compound & symmetry & method & energy relative to the P-3m1 order with 50% unlike pairs [meV/atom] \\
\hline
InScN₂ & P3m1 & N12 & 17.53 \\